First-principles data

the encounter complex for gas-phase conversion of TaH3I2 and AlH3 into TaH4I and AlH2I by ligand exchange (multiplicity: singlet) was studied in ωB97X-D3(BJ), where its entropy change from the isolated reactants at 298 K and 1 bar equals -176.4 J/(mol K), its length of the additional Ta-Al bond between the two reactants equals 2.53 Å, its Mayer bond order of the additional Ta–Al bond between the two reactants equals 0.66, its length of the additional Ta-H bond between the two reactants equals 1.95 Å, its Mayer bond order of the additional Ta–H bond between the two reactants equals 0.40 and its length of the additional H-Al bond between the two reactants equals 1.69 Å.

the reactant complex of the gas-phase ligand exchange Ni(tmeda)Cl2 + SiH(CH3)3 → NiH(tmeda)Cl + SiCl(CH3)3 (triplet; tmeda: tetramethylethylenediamine) was studied in ωB97X-D3(BJ), where its entropy change from the isolated reactants at 298 K and 1 bar equals -169.4 J/(mol K), its length of the additional Ni-Si bond between the two reactants equals 3.10 Å, its Mayer bond order of the additional Ni–Si bond between the two reactants equals 0.12, its Hirshfeld group charge Q of the atoms originating from the first reactant equals -0.01 e and its net spin population on the first reactant fragment equals 1.94.

Within ωB97X-D3(BJ), the reactant complex of the gas-phase insertion SiH(N(CH3)2)3 + GeH2 → CH3N(CH3)Si(GeH3)(N(CH3)2)N(CH3)CH3 (multiplicity: singlet) is found to have an entropy change from the isolated reactants at 298 K and 1 bar of -177.8 J/(mol K), a length of the additional N-Ge bond between the two reactants of 2.15 Å, a Mayer bond order of the additional N–Ge bond between the two reactants of 0.47 and a Hirshfeld group charge Q of the atoms originating from the first reactant of 0.25 e.

Within ωB97X-D3(BJ), the precursor complex for gas-phase protolysis, Nb(N(CH3)2)5 + H2O2 → Nb(N(CH3)2)4(OOH) + HN(CH3)2 (multiplicity: singlet) is found to have an entropy change from the isolated reactants at 298 K and 1 bar of -180.4 J/(mol K) and a Hirshfeld group charge Q of the atoms originating from the first reactant of -0.04 e.